First-principles data

Within TPSS, barium disilicide (No. 191) is found to have an electronic density of states near the Fermi level (within about 0.2 eV) of 0.579 states/eV per atom and an avg. Fermi velocity v_F of 5.679 10⁵ m/s.
Mo2NbP4Ta (No. 44) was studied in PET-OMat-S (machine-learned potential), where its G_VRH equals 127.6 GPa, its Young's modulus (Voigt–Reuss–Hill average) equals 314.8 GPa, its Poisson's ratio (Hill) equals 0.233, its polycrystalline P-wave velocity equals 6.758 km/s, its transverse acoustic velocity v_T in polycrystalline form equals 3.986 km/s and its Debye temperature (elastic) equals 530.4 K.
GaInN3Sc (No. 15) was studied in PET-OMat-S (machine-learned potential), where its bulk modulus K equals 175 GPa.
Within rev-vdW-DF2, WMoSTe3 (P3m1) (+2.4% biaxial strain in the (0001) plane) is found to have an E_strained − E_unstrained of 13.20 meV/atom and a direction-averaged in-plane stress σ_ip (positive for tension) of 3.698 GPa.
Within r2SCAN, Ir3Ni2RuSi3 (No. 156) (-3% uniaxial strain along [0001], other dimensions held) is found to have a mean distance to the closest neighbouring atom of 2.331 Å, a shortest Si–X distance (X in the first shell) of 2.217 Å and a distance from silicon to the furthest atom in its first coordination sphere of 2.638 Å.
O6Pb2SnTi (No. 123) was studied in HSE03, where its calculated minimum direct band gap equals 2.824 eV.
Experimentally, C (diamond, Fd-3m) has a longitudinal speed of sound of 18.21 km/s (derived from measured elastic constants), a transverse speed of sound of 12.8 km/s and a Debye temperature of 2200 K (single crystal, calorimetric). Within non-SCC DFTB (tight binding), BC8 carbon is found to have a polycrystalline P-wave velocity of 16.34 km/s, a transverse acoustic velocity v_T in polycrystalline form of 11.11 km/s and a Debye temperature (elastic) of 2013 K.
cupric oxide (No. 129) was studied in r2SCAN, where its electronic density of states near the Fermi level (within about 0.4 eV) equals 0.464 states/eV per atom.
In the lab, InAs (F-43m) shows a band gap of 0.36 eV (sphalerite, at Γ). cubic indium arsenide (No. 216) was studied in revTPSS, where its calculated band-gap energy equals 0.00 eV.
ordered Zr0.25Ti0.75O2 (No. 71) (+2% biaxial strain in the (001) plane) was studied in rigid-ion Morse (force field), where its E_strained − E_unstrained equals 14.85 meV/atom and its direction-averaged in-plane stress σ_ip (positive for tension) equals 10.30 GPa.
Mg3Se2Te (P3m1) was studied in PBEsol, where its hole effective mass m_h* harmonically averaged over directions equals 0.522 mₑ.
AlAs3Ga2 (No. 156) was studied in HSE06@PBE, where its calculated minimum direct band gap equals 1.637 eV.
Fe4GeHgMn2 (No. 166) was studied in LDA (remark: not the ground state), where its net magnetic moment μ equals 0.52 μB per atom.
A nanosheet of zirconium disulfide (-1.5% biaxial strain in its plane) was studied in LDA, where its lowest ω_opt(Γ) (< 0 if imaginary) equals 161.3 cm-1.
Pt2PdNiGe4 (Pm) (-4.5% uniaxial strain along [001]) was studied in PBEsol, where its electronic density of states near the Fermi level (within about 0.2 eV) equals 0.259 states/eV per atom, its E_strained − E_unstrained equals 13.38 meV/atom and its uniaxial stress (tension positive) equals -5.981 GPa.
BiPd (Pm-3m) was studied in PET-MAD-S 1.6 (machine-learned potential), where its ΔE (vs. Cmc21 phase) equals 84.95 meV/atom.